Calculated properties

crystal  space group  theory  result
CaPdBi  F-43m  DFT (r2SCAN)  elastic constant C44 19.70 GPa; Hill-averaged Poisson ratio 0.329; polycrystalline longitudinal elastic wave velocity vl 3.536 km/s; shear sound speed (polycrystalline) 1.785 km/s; Debye temperature from elastic wave velocities 201.8 K
SnIrNb  No. 216  optB88-vdW  formation enthalpy -0.47 eV per atom